{"formula": "In₃Al₂P₃As₂(112̄0)", "sg": "R3m, no. 160", "case": "4.1 Å film", "xc": "DFT (PBE)", "average nearest-neighbor distance [angstrom]": 2.441, "film thickness (nucleus to nucleus) [angstrom]": 2.970, "separation of the closest pair of atoms [angstrom]": 2.307}
{"formula": "IrPtAl₂(110)", "sg": "P4/mmm, no. 123", "case": "4.1 Å film", "xc": "DFT (PBE)", "average nearest-neighbor distance [angstrom]": 2.622, "film thickness (nucleus to nucleus) [angstrom]": 2.043, "separation of the closest pair of atoms [angstrom]": 2.604}
{"formula": "Mo5Se7Te3", "sg": "Cm", "case": "sheet, 1 layer", "xc": "PBE+D3(BJ)", "average nearest-neighbor distance [angstrom]": 2.565, "z_max − z_min of the atomic positions [angstrom]": 3.601, "a [angstrom]": 3.344, "lattice constant b [angstrom]": 28.89}
{"formula": "HgSiCSe", "sg": "R3m, no. 160", "case": "nanosheet, 4 layers", "xc": "PBE+D3(BJ)", "average nearest-neighbor distance [angstrom]": 2.071, "z_max − z_min of the atomic positions [angstrom]": 22.34, "mean spacing of neighbouring layers [angstrom]": 6.348}
{"formula": "HfGeN2O", "sg": "Cc", "case": "(010) surface, 9.3 Å film", "xc": "DFT (PBE)", "average nearest-neighbor distance [angstrom]": 1.825, "film thickness (nucleus to nucleus) [angstrom]": 8.874, "separation of the closest pair of atoms [angstrom]": 1.759}
{"formula": "Ag₂CuSn(010)", "sg": "P2₁/m, no. 11", "case": "9.1 Å film", "xc": "DFT (PBEsol)", "average nearest-neighbor distance [angstrom]": 2.716, "film thickness (nucleus to nucleus) [angstrom]": 7.094, "separation of the closest pair of atoms [angstrom]": 2.639}
{"formula": "TiNbB₂(010)", "sg": "Amm2, no. 38", "case": "9.9 Å film", "xc": "DFT (PBE)", "average nearest-neighbor distance [angstrom]": 2.062, "film thickness (nucleus to nucleus) [angstrom]": 8.104, "separation of the closest pair of atoms [angstrom]": 1.748}
{"formula": "LiTiO₂(100)", "sg": "I4₁/amd, no. 141", "case": "8.1 Å film", "xc": "DFT (PBE)", "average nearest-neighbor distance [angstrom]": 1.989, "film thickness (nucleus to nucleus) [angstrom]": 6.373, "separation of the closest pair of atoms [angstrom]": 1.893}
{"formula": "CsKF₂(110)", "sg": "P4/mmm, no. 123", "case": "5.8 Å film", "xc": "DFT (PBE)", "average nearest-neighbor distance [angstrom]": 2.729, "film thickness (nucleus to nucleus) [angstrom]": 3.298, "separation of the closest pair of atoms [angstrom]": 2.539}
{"formula": "rh-In₂O₃(101̄1)", "case": "4.6 Å film", "xc": "DFT (PBE)", "average nearest-neighbor distance [angstrom]": 2.091, "film thickness (nucleus to nucleus) [angstrom]": 2.845, "separation of the closest pair of atoms [angstrom]": 2.040}
{"formula": "ZrVSi", "sg": "P4/nmm", "case": "(100) surface, 9.2 Å film", "xc": "DFT (PBE)", "average nearest-neighbor distance [angstrom]": 2.580, "film thickness (nucleus to nucleus) [angstrom]": 7.403, "separation of the closest pair of atoms [angstrom]": 2.485}
{"formula": "TiSiO4", "sg": "Pmn21", "case": "(100) surface, 8.4 Å film", "xc": "DFT (PBEsol)", "average nearest-neighbor distance [angstrom]": 1.731, "film thickness (nucleus to nucleus) [angstrom]": 7.434, "separation of the closest pair of atoms [angstrom]": 1.640}
{"formula": "Zr₄CAs₄(100)", "sg": "I4/mmm, no. 139", "case": "7.0 Å film", "xc": "DFT (PBEsol)", "average nearest-neighbor distance [angstrom]": 2.456, "film thickness (nucleus to nucleus) [angstrom]": 5.227, "separation of the closest pair of atoms [angstrom]": 2.089}
{"formula": "GaAl4As5", "sg": "R3m", "case": "(11-20) surface, 4.1 Å film", "xc": "DFT (PBE)", "average nearest-neighbor distance [angstrom]": 2.418, "film thickness (nucleus to nucleus) [angstrom]": 2.514, "separation of the closest pair of atoms [angstrom]": 2.414}
{"formula": "InGaSbAs(112̄0)", "sg": "P3m1, no. 156", "case": "8.5 Å film", "xc": "DFT-LDA", "average nearest-neighbor distance [angstrom]": 2.532, "film thickness (nucleus to nucleus) [angstrom]": 7.542, "separation of the closest pair of atoms [angstrom]": 2.418}
{"formula": "CuPt-ordered InGaAs₂(112̄0)", "sg": "R3m, no. 160", "case": "8.3 Å film", "xc": "DFT (PBEsol)", "average nearest-neighbor distance [angstrom]": 2.486, "film thickness (nucleus to nucleus) [angstrom]": 7.067, "separation of the closest pair of atoms [angstrom]": 2.432}
{"formula": "β-Ag₂Se(100)", "case": "9.0 Å film", "xc": "DFT (PBEsol)", "average nearest-neighbor distance [angstrom]": 2.523, "film thickness (nucleus to nucleus) [angstrom]": 8.498, "separation of the closest pair of atoms [angstrom]": 2.479}
{"formula": "BaCa₂F₆(010)", "sg": "Immm, no. 71", "case": "8.7 Å film", "xc": "DFT (PBE)", "average nearest-neighbor distance [angstrom]": 2.419, "film thickness (nucleus to nucleus) [angstrom]": 7.984, "separation of the closest pair of atoms [angstrom]": 2.283}
{"formula": "ZrTiSi4", "sg": "F222", "case": "(110) surface, 4.3 Å film", "xc": "DFT (PBE)", "average nearest-neighbor distance [angstrom]": 2.476, "film thickness (nucleus to nucleus) [angstrom]": 3.067, "separation of the closest pair of atoms [angstrom]": 2.397}
{"formula": "AuGaS2", "sg": "R3m", "case": "sheet, 2 layers", "xc": "PBE+D3(BJ)", "average nearest-neighbor distance [angstrom]": 2.364, "z_max − z_min of the atomic positions [angstrom]": 9.595, "mean spacing of neighbouring layers [angstrom]": 6.261}
{"formula": "orthorhombic PtSi(010)", "sg": "Pnma, no. 62", "case": "7.3 Å film", "xc": "DFT (PBE)", "average nearest-neighbor distance [angstrom]": 2.391, "film thickness (nucleus to nucleus) [angstrom]": 5.409, "separation of the closest pair of atoms [angstrom]": 2.362}
{"formula": "Ta₂AsP(010)", "sg": "Imm2, no. 44", "case": "8.6 Å film", "xc": "DFT (PBE)", "average nearest-neighbor distance [angstrom]": 2.535, "film thickness (nucleus to nucleus) [angstrom]": 7.103, "separation of the closest pair of atoms [angstrom]": 2.459}
{"formula": "RbInTe₂(101)", "sg": "I4/mcm, no. 140", "case": "8.5 Å film", "xc": "r2SCAN meta-GGA", "average nearest-neighbor distance [angstrom]": 2.981, "film thickness (nucleus to nucleus) [angstrom]": 7.013, "separation of the closest pair of atoms [angstrom]": 2.633}
{"formula": "scheelite-type PbWO₄(001)", "sg": "I4₁/a, no. 88", "case": "6.1 Å film", "xc": "DFT (PBE)", "average nearest-neighbor distance [angstrom]": 1.917, "film thickness (nucleus to nucleus) [angstrom]": 4.788, "separation of the closest pair of atoms [angstrom]": 1.756}
{"formula": "HfZr2N3", "sg": "P-3m1", "case": "(10-10) surface, 8.4 Å film", "xc": "DFT (PBE)", "average nearest-neighbor distance [angstrom]": 2.157, "film thickness (nucleus to nucleus) [angstrom]": 7.086, "separation of the closest pair of atoms [angstrom]": 2.034}
{"formula": "Ta2O5", "sg": "Cmmm", "case": "(010) surface, 19.7 Å film", "xc": "r2SCAN meta-GGA", "average nearest-neighbor distance [angstrom]": 1.933, "film thickness (nucleus to nucleus) [angstrom]": 17.56, "separation of the closest pair of atoms [angstrom]": 1.882}
{"formula": "In₄TeSeS₂", "sg": "Cm, no. 8", "case": "nanosheet, 3 layers", "xc": "PBE+D3(BJ)", "average nearest-neighbor distance [angstrom]": 2.596, "z_max − z_min of the atomic positions [angstrom]": 22.44, "mean spacing of neighbouring layers [angstrom]": 8.404}
{"formula": "TaWMo", "sg": "Fmm2", "case": "(100) surface, 7.9 Å film", "xc": "DFT (PBEsol)", "average nearest-neighbor distance [angstrom]": 2.603, "film thickness (nucleus to nucleus) [angstrom]": 6.339, "separation of the closest pair of atoms [angstrom]": 2.529}
{"formula": "Ga₅As₄Sb(010)", "sg": "Cm, no. 8", "case": "4.1 Å film", "xc": "DFT (PBE)", "average nearest-neighbor distance [angstrom]": 2.464, "film thickness (nucleus to nucleus) [angstrom]": 3.134, "separation of the closest pair of atoms [angstrom]": 2.439}
{"formula": "ZrTiO4", "sg": "C2/m", "case": "(100) surface, 15.2 Å film", "xc": "DFT (PBEsol)", "average nearest-neighbor distance [angstrom]": 1.963, "film thickness (nucleus to nucleus) [angstrom]": 14.09, "separation of the closest pair of atoms [angstrom]": 1.902}
{"formula": "ε-Ag₃Sn(001)", "sg": "Pmmn, no. 59", "case": "10.5 Å film", "xc": "DFT (PBE)", "average nearest-neighbor distance [angstrom]": 2.927, "film thickness (nucleus to nucleus) [angstrom]": 8.615, "separation of the closest pair of atoms [angstrom]": 2.893}
{"formula": "ZnWO₄", "sg": "C2/c, no. 15", "case": "nanosheet, 1 layer", "xc": "rVV10", "average nearest-neighbor distance [angstrom]": 1.869, "z_max − z_min of the atomic positions [angstrom]": 4.499, "a [angstrom]": 4.830, "lattice constant b [angstrom]": 4.844}